First-principles data

chalcopyrite lithium gallium telluride(1 1 0) was studied in r²SCAN+rVV10, where its ionization potential equals 5.81 eV.